DFT (PBE) run on Cr3Si-type Mo₃Si, under biaxial strain of -1% in the (110) plane finished: crystallographic density Dx = 9.006 g/cc, average distance from each atom to its closest neighbor = 2.511 Å, shortest Mo–neighbor distance in the first coordination shell = 2.427 Å, maximum first-shell bond length around molybdenum = 3.012 Å, lattice strain Δd/d0 of the (110) planes = 0.837 % [measured: unstrained Mo3Si (A15, Pm-3n): density = 8.97 g/cm³ (from lattice constants, X-ray)]
DFT (PBE) run on InGaNAs (space group Cm) finished: crystallographic density Dx = 5.839 g/cc, average distance from each atom to its closest neighbor = 2.192 Å, unit cell dimension a = 14.87 Å, lattice constant b = 3.223 Å, c = 7.263 Å, lattice parameter β (conventional cell) = 116.6 degrees
DFT-LDA run on Nb₃Mo₃RhAl (space group Pmm2) finished: crystallographic density Dx = 9.295 g/cc, average distance from each atom to its closest neighbor = 2.559 Å, unit cell dimension a = 4.997 Å, lattice constant b = 5.019 Å, c = 4.961 Å, mean bond length between the Rh site and its 12 nearest neighbours = 2.790 Å
PBE+D3(BJ) run on LaGaTe₃ (space group P3m1) finished: crystallographic density Dx = 5.697 g/cc, average distance from each atom to its closest neighbor = 2.841 Å, unit cell dimension a = 4.410 Å, c = 10.23 Å, mean bond length between the Ga site and its 4 nearest neighbours = 2.726 Å [measured: LaGaTe3 (hexagonal): density = 6.41 g/cm³ (X-ray density)]
DFT-LDA run on ordered Hg₀.₅Cd₀.₅S₀.₅Te₀.₅ (space group R3m) finished: crystallographic density Dx = 6.819 g/cc, average distance from each atom to its closest neighbor = 2.577 Å, unit cell dimension a = 4.331 Å, c = 21.26 Å, average Cd-site bond length (first coordination sphere) = 2.486 Å
DFT (PBEsol) run on ordered Na₀.₅Li₀.₅Si (space group Imm2) finished: crystallographic density Dx = 1.413 g/cc, average distance from each atom to its closest neighbor = 2.513 Å, unit cell dimension a = 4.536 Å, lattice constant b = 6.923 Å, c = 6.444 Å, average Si-site bond length (first coordination sphere) = 2.148 Å
DFT (r2SCAN) run on In₂AlBSb₄ (space group Cm) finished: crystallographic density Dx = 5.396 g/cc, average distance from each atom to its closest neighbor = 2.533 Å, unit cell dimension a = 15.98 Å, lattice constant b = 4.300 Å, c = 7.553 Å, lattice parameter β (conventional cell) = 116.5 degrees
DFT (PBEsol) run on Y₂InAl₂N₅ (space group R3m) finished: crystallographic density Dx = 5.975 g/cc, average distance from each atom to its closest neighbor = 2.235 Å, unit cell dimension a = 3.207 Å, c = 39.01 Å, mean bond length between the Y site and its 6 nearest neighbours = 2.343 Å
DFT (PBEsol) run on Hf₅Ge₃ (space group P6₃/mcm) finished: crystallographic density Dx = 12.35 g/cc, average distance from each atom to its closest neighbor = 2.723 Å, unit cell dimension a = 7.918 Å, c = 5.501 Å, average Hf-site bond length (first coordination sphere) = 3.089 Å [measured: a = 7.941, c = 5.542 Å (D8_8)]
DFT (PBE) run on Al₃NAs₂ (space group P3m1) finished: crystallographic density Dx = 3.595 g/cc, average distance from each atom to its closest neighbor = 2.194 Å, unit cell dimension a = 3.749 Å, c = 18.58 Å, mean bond length between the N site and its 4 nearest neighbours = 2.138 Å
DFT (PBEsol) run on BaNbIr₆Si₄ (space group P6/mmm) finished: crystallographic density Dx = 12.78 g/cc, average distance from each atom to its closest neighbor = 2.535 Å, unit cell dimension a = 5.516 Å, c = 7.373 Å, mean bond length between the Nb site and its 20 nearest neighbours = 3.292 Å
DFT (PBEsol) run on ordered PbHf₀.₅Zr₀.₅O₃ (space group Pmm2) finished: crystallographic density Dx = 9.074 g/cc, average distance from each atom to its closest neighbor = 2.130 Å, unit cell dimension a = 4.109 Å, lattice constant b = 8.221 Å, c = 4.226 Å, mean bond length between the Zr site and its 5 nearest neighbours = 2.061 Å